First-principles data

At the r2SCAN+rVV10 level, CdAt2 [R-3m] shows a hole conductivity effective mass (directional harmonic mean) of 0.670 m₀.
According to HSE06 hybrid DFT, Cd substituting for Ga in a sheet of HgGaTeI (1 in 9) (remark: doubtful) has an EA of 5.10 eV.